The reaction O-H* + HfCp2Me2 → O-Hf(C5H5)2Me* + CH4 (HfCp2Me2 = bis(cyclopentadienyl)dimethylhafnium) at a full inhibitor layer of acetic acid (bound by AcOH + OH* → C2H3O2* + H2O; 3.4 per nm²) on non-crystalline SiO2 with 4.1 surface OH groups per square nanometer (1.45 nm² cell) was studied in rev-vdW-DF2//r2SCAN+rVV10 (remark: not checked against measurements; a spectator ligand has slipped on or left its metal; one patch of a glass that a learned potential made; the slab has a lower form), where its reaction energy (from the separated reactants to the adsorbed products) equals -0.56 eV and its reaction energy (from the separated reactants to the separated products) equals -0.42 eV.

The etch step H(g) → H (on its neighbour Si), with none of the surface's bonds parted (the first reaction of H• near the Si-Si back bond of (*Si)3SiH) on Si(111) with one H bonded to every outermost Si atom (1.15 nm² cell) was studied in RPBE//r2SCAN+rVV10 (remark: not checked against measurements), where its reaction energy (from the separated reactants to the product) equals -0.35 eV.

the reaction CH2NC* → CH2* + CN* on Ru/Si-terminated CsCl-type RuSi(110) was studied in RPBE//rev-vdW-DF2 (remark: not checked against measurements), where its reaction energy (each species adsorbed separately) equals 0.38 eV.

Within optB88-vdW//rev-vdW-DF2, SiH3SiH2SiH2(ads) → SiH3SiH2(ads) + SiH2(ads) on NiSi2(111) with Si termination (remark: not checked against measurements) is found to have a reaction energy (each species adsorbed separately) of -0.16 eV.

The reaction NH2* + H* → NH3(g) (recombinative desorption) at an adatom and the nearest rest atom (N-H and In-NH2) on otherwise H-covered InN(0001)-2×2 with N adatoms (1.30 nm² cell) was studied in r2SCAN+rVV10 (remark: not checked against measurements), where its reaction energy (to the adsorbed products, before desorption) equals 1.63 eV.

The reaction butanal → butanal* (bound by its C and its O) on non-crystalline HfO2 with 6.7 surface OH groups per square nanometer (1.19 nm² cell) was studied in HSE06-D3(BJ)//r2SCAN+rVV10 (remark: not checked against measurements; one patch of a glass that a learned potential made), where its reaction energy (from the separated reactants to the adsorbed products) equals -0.95 eV.

Within optB88-vdW//r2SCAN+rVV10, the reaction [C4H10O3Si]H* + MoCl5 → [C4H10O3Si]MoCl4* + HCl at a full inhibitor layer of butyltrihydroxysilane (bound by Si(nBu)(OH)3 → SiC4H11O3* + ½ H2; 5.4 per nm²) on bare W(110) surface (1.48 nm² cell) (remark: not checked against measurements) is found to have a reaction energy (from the separated reactants to the separated products) of 0.68 eV.

The reaction O-H* + O-InMe2* → (O)2InMe* + CH4 (later ligand exchange; following O-H* + InMe3 → O-InMe2* + CH4; the grafted In is bonded to one O and one OH of the surface) on rutile SnO2(110), hydroxylated with 4.7 terminal OH/nm² and 4.7 bridging OH/nm² (1.29 nm² cell) was studied in RPBE//r2SCAN+rVV10 (remark: not checked against measurements; sensitive to the slab's thickness), where its reaction energy (to the separated products) equals -0.69 eV, its reaction energy (to the adsorbed products, before desorption) equals -0.60 eV and its desorption energy of the gaseous product equals -0.09 eV.

Within rev-vdW-DF2, the surface reaction SiBr(CH3)3_ads → SiBr(CH3)2_ads + CH3_ads over Mo(110) (remark: not checked against measurements) is found to have a reaction energy (each species adsorbed separately) of 0.76 eV.

CH3C(CH2)N(ads) → CH2C(CH2)N(ads) + H(ads) on Si-terminated TaSi2(10-12) was studied in r2SCAN+rVV10//rev-vdW-DF2 (remark: not checked against measurements; the surface itself rearranges), where its reaction energy (each species adsorbed separately) equals 0.35 eV.

the reaction Al(CH3)2* → Al(CH3)* + CH3* on Al/Sc-terminated Al3Sc(111) was studied in r2SCAN+rVV10//rev-vdW-DF2 (remark: this method puts whole depositions too far uphill), where its reaction energy (each species adsorbed separately) equals -0.02 eV.

decomposition of surface-bound CH to atomic C and H on the aluminum-terminated (100) facet of RuAl was studied in rev-vdW-DF2 (remark: not checked against measurements), where its reaction energy (each species adsorbed separately) equals 0.53 eV.

Within RPBE//rev-vdW-DF2, bond scission in CNH* to give NH* and C* on a δ-Ni2Si(100) slab terminated by Ni atoms (bulk cell with b < a < c) (remark: not checked against measurements) is found to have a reaction energy (each species adsorbed separately) of 0.92 eV.

The reaction OH* + PhPO3H2 → C6H6O3P* + H2O (PhPO3H2 = phenylphosphonic acid) on amorphous Al2O3 with 7.2 OH per nm² (1.11 nm² cell) was studied in optB88-vdW//r2SCAN+rVV10 (remark: not checked against measurements; one patch of a glass that a learned potential made; the slab has a lower form), where its reaction energy (from the separated reactants to the adsorbed products) equals -2.33 eV, its reaction energy (from the separated reactants to the separated products) equals -1.26 eV and its desorption energy of the gaseous product equals 1.07 eV.

The reaction Zr(NMe2)4 → C8H23N4Zr* + H* (by C-H scission; Zr(NMe2)4 = tetrakis(dimethylamido)zirconium) at a full inhibitor layer of acetic acid (bound by AcOH → C2H3O2* + ½ H2; 6.7 per nm²), less one molecule per cell, on bare Cu(111) (1.48 nm² cell) was studied in r2SCAN+rVV10 (remark: not checked against measurements; the inhibitors move aside, over an unknown barrier), where its reaction energy (from the separated reactants to the adsorbed products) equals -1.13 eV.

Within r2SCAN+rVV10, the reaction NH2* + benzaldehyde → N=C7H6* + H2O on a-Si3N4 with 4.3 NH2/nm² and 4.3 NH/nm² (1.16 nm² cell) (remark: not checked against measurements; its edge-sharing tetrahedra may be unusually reactive; one patch of a glass that a learned potential made; the slab has a lower form) is found to have a reaction energy (from the separated reactants to the adsorbed products) of -0.74 eV, a reaction energy (from the separated reactants to the separated products) of -0.10 eV and a desorption energy of the gaseous product of 0.64 eV.